α-SnS (space group Pnma), at 2 GPa by PBEsol (remark: without LO-TO splitting) → highest-frequency Γ mode without LO–TO splitting 278 cm⁻¹
intermetallic HfTiZnIn (space group P4mm) by HISS (remark: without LO-TO splitting) → highest-frequency Γ mode without LO–TO splitting 226 cm⁻¹